Q: What does r2SCAN+SOC give for VMoN (P4/nmm)?
A: The electronic density of states near the Fermi level (within about 0.2 eV) is 0.571 states/eV per atom.

Q: What does r2SCAN give for AgAl (I41/amd)?
A: The electronic density of states near the Fermi level (within about 0.2 eV) is 0.353 states/eV per atom, the direction-averaged Drude plasma frequency is 8.096 eV, the intraband plasma frequency ωp (E ∥ ab) is 8.316 eV, the Drude plasma frequency for light polarized along c is 7.636 eV, the mean ρ0 × λ over crystal directions is 8.624 10⁻¹⁶ Ω m² and the ρλ figure of merit for basal-plane transport is 8.330 10⁻¹⁶ Ω m².

Q: What does PBEsol give for Heusler YPd2Sn?
A: The electronic density of states near the Fermi level (within about 0.2 eV) is 0.508 states/eV per atom and the average Fermi velocity is 5.071 10⁵ m/s.

Task: estimate the HISS result for NbRh5 (Cmmm) (-2.4% biaxial strain in the (001) plane).
Answer: electronic density of states near the Fermi level (within about 0.2 eV) 0.418 states/eV per atom, strain energy per atom 26.75 meV atom⁻¹ and mean in-plane normal stress in the tension-positive convention -13.46 GPa

Q: What does r2SCAN give for L12 PtPd3 (Pm-3m, no. 221) (-3% biaxial strain parallel to (001), zero out-of-plane strain)?
A: The electronic density of states near the Fermi level (within about 0.2 eV) is 1.639 states/eV per atom, the strain energy per atom is 40.57 meV atom⁻¹ and the mean in-plane normal stress in the tension-positive convention is -15.98 GPa.

Q: What does r2SCAN give for Ni2CuAl3 intermetallic (P-3m1, no. 164)?
A: The electronic density of states near the Fermi level (within about 0.2 eV) is 0.251 states/eV per atom.

Task: estimate the PBEsol result for Mo2RuAl intermetallic (P4mm, no. 99) (at the lattice parameters of Mo2RuCu).
Answer: electronic density of states near the Fermi level (within about 0.2 eV) 0.761 states/eV per atom, average Fermi velocity 3.361 10⁵ m/s, direction-averaged Drude plasma frequency 4.624 eV, intraband plasma frequency ωp (E ∥ ab) 4.611 eV, Drude plasma frequency for light polarized along c 4.651 eV and mean ρ0 × λ over crystal directions 10.23 10⁻¹⁶ Ω m²

Task: estimate the PBEsol result for FeIn intermetallic (P6/mmm, no. 191).
Answer: electronic density of states near the Fermi level (within about 0.2 eV) 0.704 states/eV per atom, spin polarization P close to the Fermi level -43.02 % and largest single-site spin moment (m_max) 2.051 μ_B